DFT results

A15 trivanadium silicide (Pm$\bar{3}$n), ε$_{biax}$ = +0.5% in the (111) plane / PET-MAD-S 1.6 (machine-learned potential) / energy relative to the unstrained cell: 0.573 meV/atom / mean in-plane stress, positive in tension: 1.478 GPa
AlGa$_{5}$P$_{6}$ (Cm), ε$_{biax}$ = +2% in the (100) plane, all other strains zero / PET-OMAD-S (machine-learned potential) / energy relative to the unstrained cell: 9.523 meV/atom / mean in-plane stress, positive in tension: 3.623 GPa
zirconium triselenide (ZrSe$_{3}$) (P2$_{1}$/m), +2% [010] uniaxial strain / PBE+D3(BJ) / energy relative to the unstrained cell: 2.956 meV/atom / uniaxial stress, positive in tension: 2.220 GPa
2H-copper gallium oxide (P6$_{3}$/mmc), ε$_{biax}$ = +2% in the (0001) plane / DFT (PBEsol) / energy relative to the unstrained cell: 7.325 meV/atom / mean in-plane stress, positive in tension: 5.189 GPa
ordered Ge$_{0.4}$Si$_{0.6}$ (C2/m), ε$_{biax}$ = +2% in the (001) plane, all other strains zero / r2SCAN meta-GGA (remark: doubtful) / energy relative to the unstrained cell: 10.40 meV/atom
wurtzite gallium nitride, ε$_{biax}$ = +1% in the (0001) plane / Stillinger-Weber (force field) / energy relative to the unstrained cell: 2.927 meV/atom / mean in-plane stress, positive in tension: 4.043 GPa
ordered Ga$_{0.5}$Al$_{0.5}$P (Cm), ε$_{biax}$ = +3% in the (010) plane, all other strains zero / GFN1-xTB (tight binding) / energy relative to the unstrained cell: 19.27 meV/atom / mean in-plane stress, positive in tension: 4.387 GPa
B$_{2}$NP (R3m), ε$_{biax}$ = -0.8% in the (0001) plane / DFT-LDA / energy relative to the unstrained cell: 1.965 meV/atom / mean in-plane stress, positive in tension: -4.382 GPa
zirconium disulfide (ZrS$_{2}$), nanosheet, +1.5% in-plane biaxial strain / GFN1-xTB (tight binding) / energy relative to the unstrained cell: 5.115 meV/atom / mean in-plane stress, positive in tension: 1.404 N/m
Cd$_{2}$ZnTe$_{3}$ (Cmc2$_{1}$), ε$_{biax}$ = +1% in the (010) plane / bond-order (force field) / energy relative to the unstrained cell: 1.462 meV/atom / mean in-plane stress, positive in tension: 0.741 GPa
BaSrHf2O6 (Pmm2), +2% biaxial strain in the (100) plane / r2SCAN meta-GGA / energy relative to the unstrained cell: 13.08 meV/atom / mean in-plane stress, positive in tension: 6.814 GPa
MgTaNbO$_{6}$ (P$\bar{4}$2$_{1}$m), -1.6% [001] uniaxial strain / DFT (PBEsol) / energy relative to the unstrained cell: 2.966 meV/atom / uniaxial stress, positive in tension: -5.257 GPa
Sc5InN6 (C2/m), +0.5% biaxial strain in the (100) plane / PET-OMat-S (machine-learned potential) / energy relative to the unstrained cell: 0.734 meV/atom / mean in-plane stress, positive in tension: 2.017 GPa
Cs4GaNbBr12 (R-3m), -0.5% uniaxial strain along [1-100] / PET-OMAD-S (machine-learned potential) / energy relative to the unstrained cell: 0.044 meV/atom / uniaxial stress, positive in tension: -0.087 GPa
SnO2 (P3121), -0.5% biaxial strain in the (10-10) plane / CHGNet 0.3.0+D3(BJ) (machine-learned potential) / energy relative to the unstrained cell: -0.299 meV/atom / mean in-plane stress, positive in tension: -1.459 GPa
ordered Sn$_{0.375}$Ge$_{0.625}$ (Pm), under +3% shear between [100] and [010] / MACE-MPA-0+D3(BJ) (machine-learned potential) / energy relative to the unstrained cell: 1.761 meV/atom / shear stress: 0.702 GPa